Simulation summary

Q: What does HSE06 without dispersion (on r2SCAN+U+rVV10's structures) give for orthorhombic V₂O₅ in Pnma (scheme: MBD-FI, parts: layers)?
A: The HSE06 exfoliation energy without dispersion correction is -3.3 meV/Å².

Q: What does HSE06 without dispersion (on r2SCAN+U+rVV10's structures) give for triclinic Cu₅CdSi₈O₂₀(OH)₄ in P1̄ (scheme: MBD-FI, parts: layers)?
A: The HSE06 exfoliation energy without dispersion correction is -2.9 meV/Å².

Task: estimate the HSE06 without dispersion (on r2SCAN+rVV10's structures) result for 2H-WSe2 in P63/mmc (scheme: MBD-FI, parts: layers).
Answer: HSE06 exfoliation energy without dispersion correction -2.3 meV/Å²

Q: What does HSE06 without dispersion (on r2SCAN+rVV10's structures) give for rhombohedral BeSO₄ in R3̄ (scheme: MBD-FI, parts: layers)?
A: The HSE06 exfoliation energy without dispersion correction is -4.2 meV/Å².